Computed values

| Crystal | System | Functional | Remark | Result |
|---|---|---|---|---|
| tetragonal P42/nmc HfO2 with Cd substituting 6.25% of the cation sites and charge-compensating vacancies on 3.12% of the O sites | stress-free, one quasi-random Hf30Cd2O62 cell | DFT (r2SCAN) | the same calculation in r2SCAN+rVV10 missed its lab check; the tetragonal cell is distorted, and is tetragonal only on average | mean static permittivity (at fixed strain) 27.9; lowest principal static permittivity (at fixed strain) 24.2; middle principal static permittivity (at fixed strain) 28.2; highest principal static permittivity (at fixed strain) 31.5 |
| (La, Nb) co-doped monoclinic ZrO2 (P21/c) with 6.25% La and 6.25% Nb on the cation sites | stress-free, one quasi-random Zr28La2Nb2O64 cell | DFT (r2SCAN) | - | mean static permittivity (at fixed strain) 22.4; lowest principal static permittivity (at fixed strain) 17.9; middle principal static permittivity (at fixed strain) 23.4; highest principal static permittivity (at fixed strain) 25.8 |
| Pca2₁ ZrO2 with 3.12% Ca on cation sites, compensated by vacancies on 1.56% of O sites | (111) film at -1% biaxial strain, one quasi-random Zr31CaO63 cell | DFT (r2SCAN) | not checked against measurements | mean static permittivity (at fixed strain) 25.2; static permittivity normal to the film (at fixed strain) 26.5; mean optical permittivity 4.97; static permittivity along the long axis a (at fixed strain) 21.3; static permittivity along b (at fixed strain) 26.3; static permittivity along the polar axis c (at fixed strain) 28.1 |
| Hf0.5Zr0.5O2:(Gd,Ta) in the polar Pca2₁ phase, on 3.12% and 3.12% of cation sites respectively | stress-free, one quasi-random Hf15Zr15GdTaO64 cell | hybrid DFT (HSE06) | - | mean static permittivity (at fixed strain) 23.2; static permittivity along the long axis a (at fixed strain) 20.0; static permittivity along b (at fixed strain) 25.2; static permittivity along the polar axis c (at fixed strain) 24.3 |
| t-Hf0.25Zr0.75O2 (P42/nmc) | stress-free, one quasi-random Zr24Hf8O64 cell | r2SCAN+rVV10 | this method missed its lab check | mean static permittivity (at fixed strain) 53.5; lowest principal static permittivity (at fixed strain) 17.9; middle principal static permittivity (at fixed strain) 70.6; highest principal static permittivity (at fixed strain) 72.1 |
| (La, Ta) co-doped monoclinic HfO2 (P21/c) with 6.25% La and 6.25% Ta on the cation sites | clamped to the polar phase's (001) plane at 0% biaxial strain, in its own lowest orientation, one quasi-random Hf28La2Ta2O64 cell | DFT-PBEsol | not checked against measurements | mean static permittivity (at fixed strain) 19.7; static permittivity normal to the film (at fixed strain, with its long axis along the film's normal and its twofold axis in the film's plane) 16.3; mean optical permittivity 5.05; lowest principal static permittivity (at fixed strain) 16.0; middle principal static permittivity (at fixed strain) 21.1; highest principal static permittivity (at fixed strain) 22.1 |
| oxygen-deficient monoclinic HfO2 (P21/c) with Sr at a cation fraction of 6.25%, compensating vacancies at 3.12% of the oxygen positions and plane-by-plane dopant filling of contiguous cation planes normal to the polar cell's b axis | stress-free, Hf30Sr2O62 cell | DFT-PBEsol | - | mean static permittivity (at fixed strain) 18.0; lowest principal static permittivity (at fixed strain) 15.0; middle principal static permittivity (at fixed strain) 18.7; highest principal static permittivity (at fixed strain) 20.3 |
| monoclinic (P21/c) Hf0.5Zr0.5O2 with Gd on 6.25% of the cation sites, Sc on 6.25% of the cation sites and compensating vacancies on 3.12% of the O sites | stress-free, one quasi-random Hf14Zr14Gd2Sc2O62 cell | hybrid DFT (HSE06) | - | mean static permittivity (at fixed strain) 17.9; lowest principal static permittivity (at fixed strain) 15.3; middle principal static permittivity (at fixed strain) 18.3; highest principal static permittivity (at fixed strain) 20.0 |
| (In, Ta) co-doped monoclinic Hf0.5Zr0.5O2 (P21/c) with 6.25% In and 6.25% Ta on the cation sites | stress-free, one quasi-random Hf14Zr14In2Ta2O64 cell | r2SCAN+rVV10 | - | mean static permittivity (at fixed strain) 18.9; lowest principal static permittivity (at fixed strain) 15.4; middle principal static permittivity (at fixed strain) 19.9; highest principal static permittivity (at fixed strain) 21.4 |
| Hf0.5Zr0.5O2:(Gd,Ta) in the polar Pca2₁ phase, on 6.25% and 6.25% of cation sites respectively | stress-free, one quasi-random Hf14Zr14Gd2Ta2O64 cell | hybrid DFT (HSE06) | - | mean static permittivity (at fixed strain) 23.6; static permittivity along the long axis a (at fixed strain) 20.3; static permittivity along b (at fixed strain) 25.9; static permittivity along the polar axis c (at fixed strain) 24.6 |
| tetragonal ZrO2:Al,V (P42/nmc, 9.38% Al and 9.38% V relative to all cations) | stress-free, one quasi-random Zr26Al3V3O64 cell | DFT-PBEsol | the same calculation in r2SCAN+rVV10 missed its lab check; the tetragonal cell is distorted, and is tetragonal only on average; the cell is held, and may deform if free; linear only in small fields | mean static permittivity (at fixed strain) 39.1; lowest principal static permittivity (at fixed strain) 20.8; middle principal static permittivity (at fixed strain) 42.8; highest principal static permittivity (at fixed strain) 53.7 |
| perovskite SrTiO3 | (001) film clamped to the lattice of SrVO3, space group I4cm, pseudocubic axes a ≤ b, single domain at 0 K and fixed strain | DFT-PBEsol | the same calculation in r2SCAN+rVV10 missed its lab check; the cell is polar, so this may be a frozen ferroelectric's response; omits the quantum motion that keeps real SrTiO3 non-polar | mean static permittivity 96.8; static permittivity normal to the film 51.5; static permittivity along a 120; static permittivity along b 120; static permittivity along c 51.5 |
| rutile cell of 8 TiO2 formula units with 1 Ti replaced with Y and 1 H inserted interstitially | lowest arrangement found, stress-free, space group P1, the ideal rutile cell's axes a ≤ b, single domain at 0 K and fixed strain | DFT-PBEsol | the same calculation in r2SCAN+rVV10 missed its lab check; the cell is polar, so this may be a frozen ferroelectric's response; undoped rutile TiO2 comes out much too soft | mean static permittivity 68.3; static permittivity along a 60.7; static permittivity along b 67.5; static permittivity along c 76.7 |
| polar orthorhombic (Pca21) ZrO2 with Mg on 3.12% of the cation sites and compensating vacancies on 1.56% of the O sites | (111) film at +2% biaxial strain, one quasi-random Zr31MgO63 cell | DFT (LDA) | not checked against measurements | mean static permittivity (at fixed strain) 28.3; static permittivity normal to the film (at fixed strain) 29.5; mean optical permittivity 5.40; static permittivity along the long axis a (at fixed strain) 22.5; static permittivity along b (at fixed strain) 30.3; static permittivity along the polar axis c (at fixed strain) 32.0 |
| perovskite compound SrHfO3 | (001) film at -2% biaxial strain, space group P21/m, pseudocubic axes a ≤ b, single domain at 0 K and fixed strain | r2SCAN+rVV10 with PBEsol's Born charges and ε∞ | not checked against measurements | mean static permittivity 26.7; static permittivity normal to the film 32.7; static permittivity along a 23.6; static permittivity along b 23.8; static permittivity along c 32.7 |
| Pca2₁ HfO2 with 6.25% Sm on cation sites, compensated by vacancies on 1.56% of O sites | stress-free, one quasi-random Hf30Sm2O63 cell | hybrid DFT (HSE06) | - | mean static permittivity (at fixed strain) 21.3; static permittivity along the long axis a (at fixed strain) 18.8; static permittivity along b (at fixed strain) 22.5; static permittivity along the polar axis c (at fixed strain) 22.7 |
| Ga,F-codoped t-ZrO2 (P42/nmc) with 12.5% Ga on the cation sublattice and 6.25% F on the anion sublattice | stress-free, one quasi-random Zr28Ga4O60F4 cell | DFT-PBEsol | the same calculation in r2SCAN+rVV10 missed its lab check; the tetragonal cell is distorted, and is tetragonal only on average | mean static permittivity (at fixed strain) 34.1; lowest principal static permittivity (at fixed strain) 19.6; middle principal static permittivity (at fixed strain) 40.6; highest principal static permittivity (at fixed strain) 42.0 |
| polar orthorhombic Hf0.5Zr0.5O2 containing Ge on 3.12% of cation sites and uncompensated V_O on 1.56% of O sites | stress-free, one quasi-random Zr16Hf15GeO63 cell | r2SCAN+rVV10 | not checked against measurements | mean static permittivity (at fixed strain) 23.9; mean optical permittivity 4.94; static permittivity along the long axis a (at fixed strain) 22.4; static permittivity along b (at fixed strain) 24.5; static permittivity along the polar axis c (at fixed strain) 24.7 |
| polar orthorhombic (Pca21) ZrO2 with La on 12.5% of the cation sites, Si on 6.25% of the cation sites and compensating vacancies on 3.12% of the O sites | stress-free, one quasi-random Zr26La4Si2O62 cell | DFT (LDA) | the polar phase is strongly distorted; linear only in small fields | mean static permittivity (at fixed strain) 35.6; static permittivity along the long axis a (at fixed strain) 23.0; static permittivity along b (at fixed strain) 33.2; static permittivity along the polar axis c (at fixed strain) 50.6 |
| monoclinic HfO2 (P21/c) alloyed with Ti at 3.12% of the metal sites | stress-free, one quasi-random Hf31TiO64 cell | hybrid DFT (HSE06) | - | mean static permittivity (at fixed strain) 17.7; lowest principal static permittivity (at fixed strain) 14.7; middle principal static permittivity (at fixed strain) 18.1; highest principal static permittivity (at fixed strain) 20.3 |
| Pca2₁ Hf0.5Zr0.5O2 with 6.25% Al on cation sites, compensated by vacancies on 1.56% of O sites | (111) film at -1% biaxial strain, one quasi-random Hf15Zr15Al2O63 cell | DFT-PBEsol | not checked against measurements | mean static permittivity (at fixed strain) 26.9; static permittivity normal to the film (at fixed strain) 28.1; mean optical permittivity 5.21; static permittivity along the long axis a (at fixed strain) 20.8; static permittivity along b (at fixed strain) 26.5; static permittivity along the polar axis c (at fixed strain) 33.4 |
| rock-salt MgO | (001) film at +2% biaxial strain, space group I4/mmm, pseudocubic axes a ≤ b, single domain at 0 K and fixed strain | r2SCAN+rVV10 with PBEsol's Born charges and ε∞ | not checked against measurements; r2SCAN+rVV10 misses the rise in permittivity seen in real (Be,Mg)O films | mean static permittivity 10.7; static permittivity normal to the film 8.08; static permittivity along a 12.0; static permittivity along b 12.0; static permittivity along c 8.08 |
| tetragonal (P42/nmc) ZrO2 with Ga on 6.25% of the cation sites and F on 3.12% of the anion sites | stress-free, one quasi-random Zr30Ga2O62F2 cell | DFT (r2SCAN) | the same calculation in r2SCAN+rVV10 missed its lab check | mean static permittivity (at fixed strain) 44.6; lowest principal static permittivity (at fixed strain) 17.5; middle principal static permittivity (at fixed strain) 36.0; highest principal static permittivity (at fixed strain) 80.2 |
| coherent, periodic (111) multilayer of perovskite-phase SrTiO3 and SrZrO3 | 1 and 3 cation planes in turn, stress-free, space group P21/c, pseudocubic axes a ≤ b ≤ c, single domain at 0 K and fixed strain | r2SCAN+rVV10 with PBEsol's Born charges and ε∞ | not checked against measurements; omits the quantum motion that keeps real SrTiO3 non-polar | mean static permittivity 51.5; static permittivity normal to the layers 46.4; static permittivity along a 52.5; static permittivity along b 51.0; static permittivity along c 51.0 |
| tetragonal HfO2:Y,Nb (P42/nmc, 12.5% Y and 12.5% Nb relative to all cations) | stress-free, one quasi-random Hf24Y4Nb4O64 cell | hybrid DFT (HSE06) | the same calculation in r2SCAN+rVV10 missed its lab check; the tetragonal cell is distorted, and is tetragonal only on average | mean static permittivity (at fixed strain) 36.4; lowest principal static permittivity (at fixed strain) 22.2; middle principal static permittivity (at fixed strain) 39.7; highest principal static permittivity (at fixed strain) 47.1 |
| t-HfO2 (space group P42/nmc) co-doped with 12.5% Y and 6.25% Ti on cation sites plus 3.12% compensating V_O per O site | stress-free, one quasi-random Hf26Y4Ti2O62 cell | r2SCAN+rVV10 | this method missed its lab check; the tetragonal cell is distorted, and is tetragonal only on average | mean static permittivity (at fixed strain) 28.9; lowest principal static permittivity (at fixed strain) 25.5; middle principal static permittivity (at fixed strain) 28.2; highest principal static permittivity (at fixed strain) 33.1 |
| tetragonal P42/nmc HfO2 with In substituting 6.25% of the cation sites and charge-compensating vacancies on 1.56% of the O sites | stress-free, one quasi-random Hf30In2O63 cell | DFT (LDA) | the same calculation in r2SCAN+rVV10 missed its lab check; the tetragonal cell is distorted, and is tetragonal only on average | mean static permittivity (at fixed strain) 30.1; lowest principal static permittivity (at fixed strain) 20.5; middle principal static permittivity (at fixed strain) 33.0; highest principal static permittivity (at fixed strain) 36.9 |
| tetragonal P42/nmc Hf0.5Zr0.5O2 with Sr substituting 3.12% of the cation sites and charge-compensating vacancies on 1.56% of the O sites | clamped to the polar phase's (111) plane at -1% biaxial strain, in its own lowest orientation, one quasi-random Zr16Hf15SrO63 cell | DFT-PBEsol | the same calculation in r2SCAN+rVV10 missed its lab check; the tetragonal cell is distorted, and is tetragonal only on average | mean static permittivity (at fixed strain) 33.1; static permittivity normal to the film (at fixed strain, with its fourfold axis at about 55° to the film's normal) 31.0; lowest principal static permittivity (at fixed strain) 25.0; middle principal static permittivity (at fixed strain) 32.8; highest principal static permittivity (at fixed strain) 41.3 |
| Ce-doped polar orthorhombic Hf0.5Zr0.5O2 (Pca2₁) with Ce on 12.5% of cation sites | stress-free, one quasi-random Hf14Zr14Ce4O64 cell | hybrid DFT (HSE06) | - | mean static permittivity (at fixed strain) 25.3; static permittivity along the long axis a (at fixed strain) 21.5; static permittivity along b (at fixed strain) 26.6; static permittivity along the polar axis c (at fixed strain) 27.8 |
| Pca2₁ Hf0.5Zr0.5O2 with 3.12% Mg on cation sites, compensated by vacancies on 1.56% of O sites | (111) film at +1% biaxial strain, one quasi-random Zr16Hf15MgO63 cell | DFT (LDA) | not checked against measurements | mean static permittivity (at fixed strain) 23.8; static permittivity normal to the film (at fixed strain) 23.6; mean optical permittivity 5.25; static permittivity along the long axis a (at fixed strain) 20.6; static permittivity along b (at fixed strain) 25.8; static permittivity along the polar axis c (at fixed strain) 25.1 |
| tetragonal (P42/nmc) ZrO2 with La on 12.5% of the cation sites and compensating vacancies on 3.12% of the O sites, with the dopants filling adjacent cation planes in turn, normal to the polar phase's a axis | stress-free, Zr28La4O62 cell | DFT (r2SCAN) | the same calculation in r2SCAN+rVV10 missed its lab check; the tetragonal cell is distorted, and is tetragonal only on average; the cell is held, and may deform if free; functionals disagree widely | mean static permittivity (at fixed strain) 49.5; lowest principal static permittivity (at fixed strain) 29.2; middle principal static permittivity (at fixed strain) 37.2; highest principal static permittivity (at fixed strain) 82.2 |
| (Gd, Ta) co-doped monoclinic HfO2 (P21/c) with 6.25% Gd and 6.25% Ta on the cation sites | stress-free, one quasi-random Hf28Gd2Ta2O64 cell | r2SCAN+rVV10 | - | mean static permittivity (at fixed strain) 18.0; lowest principal static permittivity (at fixed strain) 14.6; middle principal static permittivity (at fixed strain) 19.0; highest principal static permittivity (at fixed strain) 20.6 |